Calculations on an interstitial N atom in zinc-blende AsGa with DD-RSH-CAM yield a minimum N–As interatomic distance in charge state +1 of 1.75 Å, a minimum N–As interatomic distance in charge state 0 of 1.78 Å and a minimum N–As interatomic distance in charge state -1 of 1.82 Å.